Computed values

We ran TASK on O vacancy with added N near the amorphous Al2O3/amorphous InGaZnO4 interface (0.4 Å into the a-Al2O3 from interface 2) (remark: one site in one model; shallow levels aren't counted; includes a wider rearrangement of the stack; a more oxidized form may be more stable) and found that its thermodynamically stable charge state with E_F at the valence band maximum of amorphous InGaZnO4 is 5 e.
We ran hybrid DFT (HSE06) on a near-interface Ga vacancy with 3 added H in an amorphous SiO2/amorphous InGaZnO4 stack (2.6 Å into the a-InGaZnO4 from interface 1) (remark: one site in one model; shallow levels aren't counted; the passivant doesn't stay bonded at the defect; includes a wider rearrangement of the stack) and found that its thermodynamically stable charge state with E_F at the valence band maximum of amorphous InGaZnO4 is 6 e and its equilibrium charge state at E_F = E_C in a-InGaZnO4 is 0.00 e.